PET-MAD-S 1.6 (machine-learned potential) gives monoclinic AlAs3BGaInSb in Pm a polycrystalline P-wave velocity of 4.889 km s⁻¹, a vt (polycrystal) of 2.830 km s⁻¹ and a θD from elastic constants of 329.3 K.